- decomposition of *HCOOH to *HCO and *OH on CO-modified Ru(0001) (CO coverage 9.8 nm⁻²), A = 1.02 nm²: optB88-vdW//rev-vdW-DF2 (remark: the same calculation in rev-vdW-DF2 missed its lab check on clean surfaces' barriers; the barrier may be too high, as the path starts above the reactants' lowest state) activation barrier from the adsorbed reactant 1.13 eV, reverse activation barrier from the separately adsorbed products 1.07 eV, energy of the transition state less that on the clean surface, both relative to the gas 0.47 eV
- bare a-InGaZnO₄, etch step *Zn + *OH + HF(g) → *Zn-F + H2O(g) (HF turning OH into H2O, with its F going to Zn; once the site has reacted with 1 HF), cell area 1.16 nm²: rev-vdW-DF2//r2SCAN+rVV10 (remark: not checked against measurements; one patch of a glass that a learned potential made; other bonds change too) reaction energy (from the separated reactants to the separated products) 0.44 eV, reaction energy (from the separated reactants to the adsorbed products, before desorption) -1.01 eV, desorption energy of the gaseous product 1.45 eV
- SiOCH, modeled as methylated amorphous SiO₂ with 2.8 Si-CH₃ and 1.4 OH per nm², (1-ethyl-1,4-cyclohexadiene)(ethylbenzene)ruthenium adsorbed, supercell area of 1.45 nm²: transition-state theory on HSE06-D3(BJ)//r2SCAN+rVV10 (remark: not checked against measurements; one patch of a glass that a learned potential made; the slab may have a lower form) Arrhenius activation energy of molecular desorption (250 °C) 0.88 eV, log10 of the rate constant of molecular desorption in s⁻¹ (150 °C) 7.9, log10 of the rate constant of molecular desorption in s⁻¹ (250 °C) 9.9, log10 of the rate constant of molecular desorption in s⁻¹ (350 °C) 11.2, log10 of the rate constant of molecular desorption in s⁻¹ (450 °C) 12.2
- Si(001)-(2×1) surface terminated with hydrogen except at the reaction site, band of the rock of SiH3 bonded to Ge (2 modes per cell) at the reacting site after the step SiH4(g) → SiH3* + H* (at the two atoms of one dimer (bare Si and bare Ge)), simulation cell of 2.4 nm²: r2SCAN+rVV10 (remark: not checked against measurements; this method's intensities are noisy on Si and Ge, and weak ones by twofold or more; the product may have lower forms) infrared intensity (per cell, field normal to the surface) 0.9 km/mol
- amorphous HfO₂ with 6.7 OH/nm², reaction O-H* + MoO2Cl2 → O-MoO2Cl* + HCl at a full inhibitor layer of ethanol (bound by EtOH + OH* → C2H5O* + H2O; 5.9 per nm²), 1.19 nm² supercell, gas pressure 10 Pa: transition-state theory on optB88-vdW//r2SCAN+rVV10 (remark: not checked against measurements; a surface atom is drawn up, over an unknown barrier; from a constrained structure, not a true saddle; one patch of a glass that a learned potential made; the true top may be higher; with estimated vibrations) log10 of the rate constant of the reaction from the adsorbed state in s⁻¹ (400 °C) 4.3